DFT results

We ran r2SCAN+SOC on PtAg3 in Pm-3m (remark: not checked against measurements) and found that its Fermi surface area summed over both spins is 27.4 Å⁻², its mean Fermi velocity is 10.2 ×10⁵ m/s and its density of states at the Fermi level is 0.315 states/(eV atom).

We ran LAK on r2SCAN geometries on a Zn atom (neighbours O at 1.97, 2.02, 2.03, 2.22 and 2.35 Å; H at 1.88 Å; nearest metal Zn at 2.99 Å; 1.88 Å from the defect) at interstitial H (charge 0; as H on metal; nearest metals Zn at 1.8 Å, Zn at 1.9 Å, Zn at 2.9 Å, Zn at 2.9 Å and Ga at 3.2 Å) in amorphous indium gallium zinc oxide with an atomic ratio of In:Ga:Zn = 1:1:4 (remark: a learned potential made the glass; this form is never the stable one in HSE06) and found that its net s spin on the atom (in its PAW sphere) is -0.009 electrons, its net p spin on the atom (in its PAW sphere) is -0.005 electrons and its net d spin on the atom (in its PAW sphere) is 0.049 electrons.

We ran r2SCAN on r2SCAN+rVV10 geometries on the reaction Si-H + H2O → Si-OH + H2 of one molecule with one Si-H bond in Si46N32C26H28 model of a-SiCN:H at 21 at% H (at one 1.49 Å bond picked as typical, with the attacked Si bonded to 1 H, 1 N and 2 C, and the leaving H to 1 Si) (remark: barely checked against measurements; the glass is a bond-switching model; other bonds change too; this glass's gap and easiest reactions may be those of defects; probably about 0.2 eV too low, to judge by coupled cluster on molecules) and found that its activation barrier (from the molecule's lowest state beside the bond) is 1.78 eV.

We ran r2SCAN+rVV10 on the reaction Si-H + HF → Si-F + H2 of one molecule with one Si-H bond in amorphous hydrogenated silicon with 10 at.% hydrogen content (simulated as H12Si108) (at one 1.49 Å bond picked for a low transition state, with the attacked Si bonded to H at 1.49, H at 1.49, Si at 2.30 and Si at 2.30 Å, and the leaving H to Si at 1.49 Å, the 1st of 2 such, with the molecule beside it, before it reacts) (remark: a learned potential made the glass) and found that its distance from the attacked Si to the leaving H is 1.49 Å, its distance from the attacked Si to the molecule's F is 4.65 Å, its distance from the molecule's F to the transferred H is 0.94 Å and its distance from the leaving H to the transferred H is 4.40 Å.

When MeOH adsorbed on hydroxylated anatase TiO2(001), with 4.7 terminal OH per nm² (coverage 0.78 per nm², intact) is calculated with RPA+rSE@PBEsol//r2SCAN+rVV10 (remark: not checked against measurements; the real surface's reconstruction is left out), the adsorption energy (negative if bound) is -0.85 eV.

We ran r2SCAN+rVV10 on an O vacancy near the interface of a-HfO2 on ML WSe2 (5.0 Å into the amorphous HfO2 from interface 2, at a site bonded to 3 Hf) (remark: one site in one model; one charge is only metastable; the defect moves or rebonds away from this site; a lower structure may be missing; the same calculation in HSE06 missed its lab check) and found that its transition level above valence band of monolayer WSe2 (+2/+1) is 1.86 eV and its transition level above valence band of monolayer WSe2 (+2/0) is 1.67 eV.

When reacted hexafluorobutadiene (turned into C4HF6 (with H from the slab, on Ru)) on Ru(0001), with a full layer of H in fcc hollows (coverage 0.99 per nm²) is calculated with r2SCAN on r2SCAN+rVV10 geometries (remark: other products may be lower), the work function with the adsorbate is 5.29 eV.

We ran r2SCAN+rVV10//rev-vdW-DF2 on SiClCH3 on Cu(111) (remark: the same calculation in rev-vdW-DF2 missed its lab check) and found that its formation energy (against CH4(g), SiH4(g), HCl(g) and H2(g)) is -1.21 eV.

We ran optB88-vdW//PBE0-D3(BJ) on the gas-phase reaction CH3CH(CH3)OH → CH3CHCH2 + H2O (remark: not checked against measurements) and found that its reaction enthalpy at 298 K is 53.6 kJ/mol.

We ran scalar-relativistic r2SCAN on an isolated system of one neutral helium atom and one neutral molybdenum atom (lowest electronic state found, positive if the Mo end is positive) and found that its dipole moment (0.3 Å apart) is 0.50 D, its dipole moment (0.35 Å apart) is 0.60 D, its dipole moment (0.4 Å apart) is 0.71 D, its dipole moment (0.45 Å apart) is 0.61 D, its dipole moment (0.5 Å apart) is 0.72 D and its dipole moment (0.6 Å apart) is 0.93 D.

When an O vacancy (charge +1; the missing O was bonded to 3 In; nearest metals In at 2.1 Å, In at 2.2 Å, In at 2.6 Å, In at 3.3 Å and Zn at 3.5 Å) in amorphous indium gallium zinc oxide with an atomic ratio of In:Ga:Zn = 2:1:2 is calculated with HSE06 on r2SCAN geometries (remark: not checked against measurements; a learned potential made the glass; this form is never the stable one in HSE06), the standard deviation of the whole ESR pattern from In, Ga and H hyperfine splittings is 339.0 mT, the standard deviation of the whole ESR pattern from In, Ga and H hyperfine splittings (without the nucleus that adds most) is 46.0 mT and the participation ratio of the spin (as a share of a cell of about 160 atoms) is 0.039.

We ran transition-state theory with Eckart tunneling on ωB97M-V//ωB97X-D3(BJ) on the gas-phase insertion SiH(CH3)3 + SiHCl → CH3Si(CH3)2SiH2Cl (remark: this method missed its lab check on rates; overstated, as the saddle lies below the reactants; may be far slower at low pressure) and found that its log10 of the reaction probability per collision (100 °C, high-pressure limit) is -3.9, its log10 of the reaction probability per collision (200 °C, high-pressure limit) is -4.2, its log10 of the reaction probability per collision (300 °C, high-pressure limit) is -4.4 and its log10 of the reaction probability per collision (400 °C, high-pressure limit) is -4.4.

When one Ni atom on substrate-free monolayer 1H-WSe2 with one vacant W site is calculated with rev-vdW-DF2 on r2SCAN+rVV10 geometries (remark: the same calculation in r2SCAN+rVV10 missed its lab check), the binding energy (at its deepest site, against the free atom, positive if bound) is 6.76 eV and the energy relative to an adatom on the pristine sheet (at its deepest site) is -3.98 eV.

We ran LAK on r2SCAN geometries on an O atom (bonded to 2 In and 2 Zn; 3.94 Å from the defect) at an O vacancy (charge +2; the missing O was bonded to 1 In, 1 Ga and 1 Zn; nearest metals Ga at 2.1 Å, In at 2.4 Å, Zn at 2.4 Å, Zn at 2.8 Å and In at 3.2 Å) in low-density non-crystalline InGaZnO4 (mass density 5.24 g/cm³) (remark: such values missed their lab check; a learned potential made the glass; the sign means little, as η is near 1) and found that its quadrupole coupling C_Q of ¹⁷O is 2.26 MHz.

We ran HSE06-D3(BJ)//r2SCAN+rVV10 on the reaction Mo(cht)(CO)3 → Mo(cht)(CO)2* + CO (Mo(cht)(CO)3 = tricarbonyl(cycloheptatriene)molybdenum) at a full inhibitor layer of acetylacetone (enol) (bound by Hacac + NH2* → C5H7O2* + NH3; 3.4 per nm²), less one molecule per cell, on amorphous Si3N4, surface groups: 4.3 NH2/nm² + 4.3 NH/nm² (1.16 nm² cell) (remark: not checked against measurements; from a constrained structure, not a true saddle; its edge-sharing tetrahedra may be unusually reactive; one patch of a glass that a learned potential made; the slab has a lower form) and found that its transition-state energy (relative to the separated reactants) is 2.39 eV, its activation barrier (from the adsorbed state) is 3.10 eV and its shift of the transition-state energy by the inhibitor (inhibited less uninhibited surface, each at its best site) is 1.90 eV.

When Ge at the B position in cubic boron arsenide (charge +1, no free-carrier scattering) is calculated with HSE06 (partly with r2SCAN force constants) + T-matrix and Boltzmann transport (remark: the same calculation in r2SCAN missed its lab check on dopants that give free carriers; from a small supercell, whose images affect the defect strongly), the threshold defect concentration (lowering the lattice thermal conductivity at 300 K by 10%) is 5.8e+17 cm⁻³ and the threshold defect concentration (lowering the lattice thermal conductivity at 300 K by 50%) is 6.7e+18 cm⁻³.

We ran ωB97M(2)//PBE0-D3(BJ) on the gas-phase reaction TaCl4(NEtMe) → TaCl4 + NEtMe (remark: not checked against measurements) and found that its bond dissociation enthalpy at 298 K is 322.4 kJ/mol.

We ran r2SCAN+rVV10//rev-vdW-DF2 on Al(CH3)3Cl(a) → Al(CH3)3(a) + Cl(a) on the Al-terminated (100) face of RuAl (remark: this method puts whole depositions too far uphill; an adsorbate has partly split) and found that its reaction energy (each species adsorbed separately) is -0.03 eV.

We ran B3LYP-D4/C-PCM with no outer waters on aqueous [Ti(C4H5NO4)(OH)2(H2O)] (distorted octahedral, singlet, ligand bound by 1 amine N and 2 carboxyl O; ligand, in any protonation state: iminodiacetate) and found that its highest harmonic wavenumber is 3822 cm-1.

We ran HSE on interstitial H in HfO2 in Pca21 (in its lowest form at each charge) (remark: not checked against measurements) and found that its change in formation energy at a hydrostatic volume change of -1.5% (charge +1, Fermi level at the valence band top) is 35 meV, its change in formation energy at a hydrostatic volume change of +1.5% (charge +1, Fermi level at the valence band top) is -41 meV, its change in formation energy at -2% biaxial strain in the (001) plane (charge +1, Fermi level at the valence band top) is 79 meV, its change in formation energy at +2% biaxial strain in the (001) plane (charge +1, Fermi level at the valence band top) is -64 meV, its change in formation energy at -1% strain under uniaxial stress along [100] (charge +1, Fermi level at the valence band top) is 33 meV and its change in formation energy at +1% strain under uniaxial stress along [100] (charge +1, Fermi level at the valence band top) is -31 meV.

When gaseous InH2Ph (name: dihydrido(phenyl)indium) is calculated with binary-encounter-Bethe (BEB) theory on Hartree-Fock orbitals with an ωB97M-V threshold (remark: not checked against measurements), the total electron-impact ionization cross section at 70 eV is 17.3 Å², the total electron-impact ionization cross section at 100 eV is 16.8 Å², the total electron-impact ionization cross section at 200 eV is 13.4 Å², the total electron-impact ionization cross section at 500 eV is 7.99 Å² and the total electron-impact ionization cross section at 1000 eV is 4.89 Å².

When the gas-phase release of a singly charged chlorine cation from GeCl2(OH)2⁺ to form GeCl(OH)2 is calculated with ωB97M-V//ωB97X-D3(BJ) (remark: not checked against measurements), the dissociation energy at 0 K is 5.80 eV.

When Hf,C-codoped wurtzite AlN with 4.17% of the cation sites occupied by Hf and 4.17% of the anion sites by C (stress-free, one quasi-random Al46Hf2C2N46 cell) is calculated with r²SCAN, the longitudinal sound speed along c at open circuit is 10.28 km/s.

When the initial uptake of tricarbonyl(cycloheptatriene)molybdenum after the inhibitor acetylacetone (enol) (100 Pa; a full layer wherever it stays) on pristine Mo(110) compared to a-SiO2 with a surface OH density of 4.1 per nm² (precursor at 10 Pa) is calculated with transition-state theory on optB88-vdW//r2SCAN+rVV10 (no better than guessing on published processes) (remark: r2SCAN+rVV10 missed its lab check on sticking probabilities; first steps on ideal surfaces, not a film's selectivity; one patch of a glass that a learned potential made; the limits are for a further step that takes 1 s or no time; the slab has a lower form; this approach missed its lab check on selectivity; uptake on Mo(110) may be too high; uptake on SiO2 may be too low), the lower limit of log10 of the uptake rate on Mo(110) over that on SiO2 (150 °C) is -23.5, the lower limit of log10 of the uptake rate on Mo(110) over that on SiO2 (250 °C) is -17.8, the lower limit of log10 of the uptake rate on Mo(110) over that on SiO2 (350 °C) is -15.4, the upper limit of log10 of the uptake rate on Mo(110) over that on SiO2 (150 °C) is -19.8, the upper limit of log10 of the uptake rate on Mo(110) over that on SiO2 (250 °C) is -14.1 and the upper limit of log10 of the uptake rate on Mo(110) over that on SiO2 (350 °C) is -10.3.